DFT results

Compound; Symmetry; Case; Method; Remark; Result
rutile-phase TiO₂ containing 1 Al in place of Ti and 1 F in place of O per 8 formula units; -; most stable configuration found, (101)-oriented film pseudomorphic on RuO₂, P1 symmetry, axes of the ideal rutile cell; LDA; "not checked against measurements; for one orientation of the dopants"; "lattice constant a 4.567 Å; lattice constant b 4.430 Å; lattice constant c 2.925 Å; volume per formula unit 29.58 Å³; largest deviation of a cell angle from 90° 0.7 degrees"
Si–O scission in SiO₂ by F⁻(aq) with NH₄⁺(aq) (cluster model: SiF₃-OSiH₃); -; 3 additional explicit water molecules, 1 M preassociated etchant, associative pathway; ωB97M-V/SMD//B3LYP-D4; "this method missed its lab check; no saddle was found, so a constrained structure stands in for it"; electronic energy of the first transition state relative to the separated reactants (Si-F forms) -33.7 kJ/mol
amorphous SiO2 with 4.1 OH per nm²; -; "reaction O-[C5H13O2Si]* + Mo(NtBu)2(NMe2)2 → O-Mo(NtBu)2(NMe2)* + [C5H13O2Si]NMe2 (Mo(NtBu)2(NMe2)2 = bis(tert-butylimido)bis(dimethylamido)molybdenum) at a full inhibitor layer of trimethoxy(propyl)silane (bound by Si(nPr)(OMe)3 + H* → SiC5H13O2* + CH4O; 2.8 per nm²), less one molecule per cell,, 1.45 nm² cell, gas at 10 Pa"; transition-state theory on HSE06-D3(BJ)//r2SCAN+rVV10; "not checked against measurements; an unconfirmed saddle; one patch of a glass that a learned potential made; the slab has a lower form; with estimated vibrations"; log10 of the rate constant of the reaction from the adsorbed state in s⁻¹ (250 °C) -15.5
Cl–H bond cleavage (HCl* → Cl* + H*) on the O-covered (14.5 atoms/nm²) Si termination of tetragonal MoSi₂(112); -; slab cell with a surface area of 1.24 nm²; rev-vdW-DF2; "not checked against measurements; the surface itself rearranges; the layer rearranges into a higher form than its reference, and a lower one may exist; the layer has a lower arrangement that the search missed; may include a further rebuilding of the surface"; reaction energy (each species adsorbed separately) -1.36 eV
Si nitride Si-N bond cleavage by HF₂⁻ (Si(NH₂)₂F-NHSiH₃ cluster, aqueous phase); -; 6 added explicit waters, c(etchant) = 1 mol/L, associative path instead of the lowest path located; LC-ωPBE-D3(BJ)/SMD//B3LYP-D4; "this method missed its lab check; ωB97M-V's Si-N barriers are far below those from measured etch rates"; Gibbs energy barrier at 25 °C (largest rise from the reactants or any minimum reached first) 59.3 kJ/mol
amorphous indium gallium zinc oxide with an atomic ratio of In:Ga:Zn = 2:1:2; -; O atom (bonded to 1 In, 1 Ga and 1 Zn at 1.83 to 2.14 Å), sample 2, generated by quenching, no defect introduced; r2SCAN with semicore states; "such values missed their lab check; a learned potential made the glass"; quadrupole coupling C_Q of ¹⁷O -3.37 MHz
Rh; No. 225; impurity-diffusion jump of one palladium atom into a neighboring rhodium vacancy, migration path of 2.69 Å, initial-to-final site vector (0, 0.5, 0.5) in crystal coordinates; RPBE + a wind-force scattering model; "the same calculation in r2SCAN missed its lab check; the calculated sign isn't robust; its sign is often wrong in transition metals"; electron-wind coefficient K, the wind's effective charge times the resistivity (negative if pushed along the electron flow) (current along the jump) -17 μΩ cm
aqueous cleavage of the Si-O bond of Si(CH3)-O at a corner of the cage Si4O6, whose other corners bear H (a cluster model of a low-k organosilicate) by water; -; associative mechanism in pure water, 3 extra explicit H2O, alternative to the lowest-energy path found; r2SCAN-D4/SMD//B3LYP-D4; this method missed its lab check; Gibbs energy barrier at 25 °C (largest rise from the reactants or any minimum reached first) 86.2 kJ/mol